{"formula": "HfAu5Zn4", "sg": "P4/mmm", "case": "Hg substituting for Zn (site 1 of 2), 1 in 16", "xc": "r2SCAN meta-GGA", "ΔE_sub [eV]": 0.78}
{"formula": "cubic lithium calcium cobalt hydride (LiCaCoH6)", "sg": "F-43m", "case": "(1 1 0) surface, slab thickness = 7.1 Å", "xc": "GGA-PBEsol", "γ_surf [J/m2]": 0.64}
{"formula": "rhombohedral Co2Pd2Ni3 intermetallic", "sg": "R3m", "xc": "MACE-MPA-0 (machine-learned potential)", "average volume per atom [Å^3/atom]": 12.4}
{"formula": "cubic TiRuFeAl intermetallic", "sg": "F-43m", "case": "osmium-on-ruthenium substitution (Os_Ru), 1/8 substitution", "xc": "GGA-PBEsol", "lattice parameter along the a axis [Å]": 5.914, "average of the 8 shortest interatomic distances from the doping site [Å]": 2.569, "change in cell volume per atom [%]": 0.192}
{"formula": "tetragonal Mg4CoIr3Sn4 intermetallic", "sg": "I-42m", "xc": "GGA-PBEsol", "average volume per atom [Å^3/atom]": 18.9}
{"formula": "tetragonal VRb2F2Br4", "sg": "I4/mmm", "xc": "PBEsol+SOC", "magnetic moment [Bohr magnetons per atom]": 0.11}
{"formula": "CaPSe3", "sg": "P21/c", "case": "(110) surface, 9.0 Å film", "xc": "GGA-PBEsol", "E_vac − E_VBM [eV]": 5.34}
{"formula": "triclinic VZrHfTe2Se4", "sg": "P1", "xc": "r2SCAN+D3(BJ)", "magnetic moment [Bohr magnetons per atom]": 0.14}
{"formula": "orthorhombic La2RhSn4 intermetallic", "sg": "Amm2", "xc": "GGA-PBEsol", "minimum optical phonon frequency ω_min at the Γ point (imaginary modes negative) [cm-1]": 44.45}
{"formula": "tetragonal RhPt6Au intermetallic", "sg": "P4/mmm", "case": "neutral gold monovacancy (V_Au), 32-site supercell, all Δμ = 0 relative to the elemental phases", "xc": "r2SCAN meta-GGA", "energy of formation [eV]": 0.65}
{"formula": "orthorhombic Fr2Ga3 intermetallic", "sg": "Fmmm", "case": "zinc-on-gallium substitution (Zn_Ga) (5-fold site), 1/18 substitution", "xc": "r2SCAN+D3(BJ)+SOC", "remark": "doubtful: it includes the strain energy of another functional's geometry", "ΔE_sub [eV]": 0.40}
{"formula": "Mn2Zn5", "sg": "C2/c", "xc": "r2SCAN meta-GGA", "remark": "not the ground state", "average volume per atom [Å^3/atom]": 14.2}
{"formula": "monoclinic Ir2O2F3(0 0 1) slab", "sg": "C2/c", "case": "slab thickness = 5.4 Å", "xc": "GGA-PBEsol", "E_vac − E_F [eV]": 6.40}
{"formula": "orthorhombic ordered Ta0.0625Nb0.9375", "sg": "Cmmm", "case": "neutral oxygen interstitial (O_i), 32-site supercell, μ_Nb at the Nb-rich limit", "xc": "r2SCAN+rVV10", "energy of formation [eV]": -4.40}
{"formula": "rhombohedral Fe2CoNi intermetallic", "sg": "R3m", "xc": "HSE06 hybrid DFT", "theoretical band gap [eV]": 0.00}
{"formula": "VPd", "sg": "P4/nmm", "case": "(001) surface, 17.8 Å film", "xc": "MEAM (force field)", "γ_surf [J/m2]": 2.47}
{"formula": "monoclinic Cs2HOCl", "sg": "P2_1/m", "xc": "GGA-PBEsol", "formation enthalpy [eV atom⁻¹]": -1.62}
{"formula": "orthorhombic trichromium dicarbide", "sg": "Cmcm", "case": "manganese-on-chromium substitution (Mn_Cr) (site 1 of 2), 1/18 substitution", "xc": "r2SCAN+rVV10", "density of states within about 0.4 eV of the Fermi energy [states/eV per atom]": 0.743}
{"formula": "nickel zinc germanide (Ni6Zn2Ge)", "case": "film, in (10-10) orientation,, thickness: approx. 12 Å, indexing: ordered cell, substitution: Pt for outermost Ni", "xc": "AM05", "E_vac − E_F [eV]": 4.96}
{"formula": "tetragonal Pd6NiAg intermetallic", "sg": "P4/mmm", "case": "neutral silver-on-palladium antisite (Ag_Pd) (next to 4 Ag and 8 Pd), 32 atoms per supercell", "xc": "r2SCAN meta-GGA", "density of states within about 0.4 eV of the Fermi energy [states/eV per atom]": 1.008, "spin polarisation of the electronic states near the Fermi level [%]": -40.26, "net μ_spin per cell [Bohr magnetons]": 9.957, "max. atomic spin moment m_s [Bohr magnetons]": 1.043}
{"formula": "trigonal Hg3Cd3S5Te", "sg": "P3m1", "case": "gallium-on-mercury substitution (Ga_Hg) (site 3 of 3), 1/9 substitution", "xc": "GGA-PBEsol", "remark": "doubtful", "net μ_spin per cell [Bohr magnetons]": 0.296, "max. atomic spin moment m_s [Bohr magnetons]": 0.023}
{"formula": "chalcopyrite cadmium tin diarsenide", "sg": "I-42d", "case": "magnesium-on-tin substitution (Mg_Sn), 1/8 substitution", "xc": "GGA-PBEsol", "ΔE_sub [eV]": 0.50}
{"formula": "hexagonal WCo intermetallic", "sg": "P6_3/mmc", "case": "(10-10) surface, slab thickness = 8.3 Å", "xc": "HSE06 hybrid DFT", "theoretical band gap [eV]": 0.00}
{"formula": "rhombohedral AcNaPo2(11-20) slab", "sg": "R-3m", "case": "slab thickness = 12.0 Å", "xc": "HSEsol", "remark": "doubtful: it includes the strain energy of another functional's geometry", "γ_surf [J/m2]": 0.56}